According to r²SCAN+U, triclinic bismuth nickel oxide (at a temperature of 600 K) has a wavenumber below which modes carry 50% of the heat in a polycrystal with 100 nm grains of 50 cm^-1 and a wavenumber below which modes carry 90% of the heat in a polycrystal with 100 nm grains of 229 cm^-1.
According to r²SCAN+rVV10, Li2BaSiSe4 (space group I-42m, tetragonal) (at a temperature of 600 K) has a wavenumber below which modes carry 50% of the heat in a polycrystal with 100 nm grains of 49 cm^-1 and a wavenumber below which modes carry 90% of the heat in a polycrystal with 100 nm grains of 109 cm^-1.